Computed values

[r2SCAN+rVV10] adsorbed H2O on alpha-cristobalite SiO2(101), 4.9 single SiOH/nm², molecularly adsorbed at 0.61 per nm²: shortest H···O hydrogen-bond distance in O-H···O, adsorbate as donor = 1.80 angstrom, largest change in oxygen-hydrogen bond length on adsorption = 0.021 angstrom